crystal  space group  case  functional  remark  result
Pd5AuAl9  P31m  long dopant–dopant distance  DFT (LDA)  -  density of states within about 0.4 eV of the Fermi energy 0.221 states/eV per atom
ZrNb2CN2  C2/m  -  DFT-r2SCAN  -  density of states within about 0.4 eV of the Fermi energy 0.353 states/eV per atom
Y3InP4  Pm-3m  neutral point defect Y_In, 32 atoms/cell  DFT-PBEsol  -  density of states within about 0.4 eV of the Fermi energy 0.168 states/eV per atom
TiNbRu4Al2  P4/mmm  point defect Hg_Al (site 2 of 2), 1-in-8 replacement  DFT (LDA)  doubtful  density of states within about 0.4 eV of the Fermi energy 0.509 states/eV per atom
CaGa2GeTe  P63mc  -  DFT-PBEsol  -  density of states within about 0.4 eV of the Fermi energy 0.113 states/eV per atom
LiFeP  P4/nmm  point defect Mn_Fe, 1-in-8 replacement  DFT-PBEsol  -  density of states within about 0.4 eV of the Fermi energy 0.550 states/eV per atom; spin polarisation near the Fermi level -9.78 %; M_tot per cell 1.398 μB; maximum atom-resolved spin moment 1.294 μB
TiVSiGe  Pmm2  In substituting for Si, 12.5% In  DFT-PBEsol  -  density of states within about 0.4 eV of the Fermi energy 0.709 states/eV per atom
TaNb2V3N6  P-6m2  point defect C_N (next to 3 Nb and 3 Ta), 16.7% C doping  DFT-r2SCAN  -  density of states within about 0.4 eV of the Fermi energy 0.298 states/eV per atom